Calculated properties

## CuCoSe4 in P21/c
r2SCAN meta-GGA results
N_3d(EF) of Cu in states/(eV·Cu atom): 0.30
N_3d(EF) of Co in states/(eV·Co atom): 0.55
N_4p(EF) of Se in states/(eV·Se atom): 0.27

## WCo3 in I4/mmm
r2SCAN meta-GGA results
N_5d(EF) of W in states/(eV·W atom): 0.33
N_3d(EF) of Co in states/(eV·Co atom): 0.57

## CuNi3Zr4 in Pmm2, #25
r2SCAN meta-GGA results
N_4d(EF) of Zr in states/(eV·Zr atom): 0.77
N_3d(EF) of Ni in states/(eV·Ni atom): 0.27
N_3d(EF) of Cu in states/(eV·Cu atom): 0.11

## Ni3Cr2Sb(PO4)6 in R3
r2SCAN+U results
N_3d(EF) of Ni in states/(eV·Ni atom): 0.48
N_3d(EF) of Cr in states/(eV·Cr atom): 0.094
N_5s(EF) of Sb in states/(eV·Sb atom): 0.001
N_5p(EF) of Sb in states/(eV·Sb atom): 0.00
N_3p(EF) of P in states/(eV·P atom): 0.008
N_2p(EF) of O in states/(eV·O atom): 0.22

## GaAu5Ba2 in I4mm, #107
r2SCAN meta-GGA results
N_5d(EF) of Ba in states/(eV·Ba atom): 0.48
N_5d(EF) of Au in states/(eV·Au atom): 0.058
N_4s(EF) of Ga in states/(eV·Ga atom): 0.13
N_4p(EF) of Ga in states/(eV·Ga atom): 0.50

## Sc2Pt5Au in Pbam
r2SCAN meta-GGA results
N_3d(EF) of Sc in states/(eV·Sc atom): 0.15
N_5d(EF) of Pt in states/(eV·Pt atom): 0.45
N_5d(EF) of Au in states/(eV·Au atom): 0.15

## Sn2AgBaS4 in Cmcm, #63
r2SCAN+rVV10 results
N_4d(EF) of Ag in states/(eV·Ag atom): 0.054
N_5d(EF) of Ba in states/(eV·Ba atom): 0.12
N_5s(EF) of Sn in states/(eV·Sn atom): 0.43
N_5p(EF) of Sn in states/(eV·Sn atom): 0.091
N_3p(EF) of S in states/(eV·S atom): 0.37

## Pd3Sc2Ca in P4/mmm, #123
r2SCAN meta-GGA results
N_3d(EF) of Ca in states/(eV·Ca atom): 0.45
N_3d(EF) of Sc in states/(eV·Sc atom): 0.71
N_4d(EF) of Pd in states/(eV·Pd atom): 0.14

## Zr2ScY in Amm2, #38
r2SCAN meta-GGA results
N_4d(EF) of Y in states/(eV·Y atom): 0.74
N_3d(EF) of Sc in states/(eV·Sc atom): 0.83
N_4d(EF) of Zr in states/(eV·Zr atom): 0.83

## Ir4Eu3Ge4 in I-43m, #217
r2SCAN meta-GGA results
N_5d(EF) of Eu in states/(eV·Eu atom): 0.32
N_4f(EF) of Eu in states/(eV·Eu atom): 1.37
N_5d(EF) of Ir in states/(eV·Ir atom): 0.45
N_4s(EF) of Ge in states/(eV·Ge atom): 0.043
N_4p(EF) of Ge in states/(eV·Ge atom): 0.24

## Ru2CaB6 in Immm, #71
r2SCAN meta-GGA results
N_3d(EF) of Ca in states/(eV·Ca atom): 0.12
N_4d(EF) of Ru in states/(eV·Ru atom): 0.96
N_2p(EF) of B in states/(eV·B atom): 0.19

## Al6Cu6Zr in Immm, #71
r2SCAN meta-GGA results
N_4d(EF) of Zr in states/(eV·Zr atom): 1.36
N_3d(EF) of Cu in states/(eV·Cu atom): 0.091
N_3p(EF) of Al in states/(eV·Al atom): 0.26

## Au2AgCu2 in P4/mbm, #127
r2SCAN meta-GGA results
N_3d(EF) of Cu in states/(eV·Cu atom): 0.10
N_4d(EF) of Ag in states/(eV·Ag atom): 0.038
N_5d(EF) of Au in states/(eV·Au atom): 0.093

## GaRh2LaAs in P4/nmm, #129
r2SCAN meta-GGA results
N_4p(EF) of As in states/(eV·As atom): 0.48

## SnPt4 in I4/m, #87
r2SCAN meta-GGA results
N_5d(EF) of Pt in states/(eV·Pt atom): 0.63
N_5s(EF) of Sn in states/(eV·Sn atom): 0.060
N_5p(EF) of Sn in states/(eV·Sn atom): 0.27

## W4Mo5 in I4/mmm
r2SCAN meta-GGA results
N_5d(EF) of W in states/(eV·W atom): 0.34
N_4d(EF) of Mo in states/(eV·Mo atom): 0.41

## InMn4Zr5 in P4/mmm, #123
r2SCAN meta-GGA results
N_4d(EF) of Zr in states/(eV·Zr atom): 0.78
N_3d(EF) of Mn in states/(eV·Mn atom): 0.40
N_5s(EF) of In in states/(eV·In atom): 0.033
N_5p(EF) of In in states/(eV·In atom): 0.33

## SnTi2Mg in P4/mmm, #123
r2SCAN meta-GGA results
N_3d(EF) of Ti in states/(eV·Ti atom): 1.05
N_5s(EF) of Sn in states/(eV·Sn atom): 0.008
N_5p(EF) of Sn in states/(eV·Sn atom): 0.16

## MoWB2 in Amm2, #38
r2SCAN meta-GGA results
N_5d(EF) of W in states/(eV·W atom): 0.64
N_4d(EF) of Mo in states/(eV·Mo atom): 0.74
N_2p(EF) of B in states/(eV·B atom): 0.092

## GaAuCuMn in F-43m, #216
r2SCAN meta-GGA results
N_3d(EF) of Mn in states/(eV·Mn atom): 0.45
N_3d(EF) of Cu in states/(eV·Cu atom): 0.094
N_5d(EF) of Au in states/(eV·Au atom): 0.087
N_4s(EF) of Ga in states/(eV·Ga atom): 0.073
N_4p(EF) of Ga in states/(eV·Ga atom): 0.35

## Sr3Co2CmO8 in Cm, #8
r2SCAN+U results
N_4d(EF) of Sr in states/(eV·Sr atom): 0.003
N_3d(EF) of Co in states/(eV·Co atom): 0.13
curium 6d projected DOS at the Fermi energy per eV per curium atom: 0.005
curium 5f projected DOS at the Fermi energy per eV per curium atom: 0.026
N_2p(EF) of O in states/(eV·O atom): 0.054

## SnInCo in F-43m, #216
r2SCAN meta-GGA results
N_3d(EF) of Co in states/(eV·Co atom): 1.18
N_5s(EF) of In in states/(eV·In atom): 0.041
N_5p(EF) of In in states/(eV·In atom): 0.29
N_5s(EF) of Sn in states/(eV·Sn atom): 0.033
N_5p(EF) of Sn in states/(eV·Sn atom): 0.33

## PdAcSb in P63/mmc, #194
r2SCAN+rVV10 results
N_6d(EF) of Ac in states/(eV·Ac atom): 0.24
N_5f(EF) of Ac in states/(eV·Ac atom): 0.016
N_4d(EF) of Pd in states/(eV·Pd atom): 0.028
N_5s(EF) of Sb in states/(eV·Sb atom): 0.002
N_5p(EF) of Sb in states/(eV·Sb atom): 0.049

## Sn4CuFeSr2 in Amm2, #38
r2SCAN meta-GGA results
N_4d(EF) of Sr in states/(eV·Sr atom): 0.30
N_3d(EF) of Fe in states/(eV·Fe atom): 0.87
N_3d(EF) of Cu in states/(eV·Cu atom): 0.13
N_5s(EF) of Sn in states/(eV·Sn atom): 0.038
N_5p(EF) of Sn in states/(eV·Sn atom): 0.34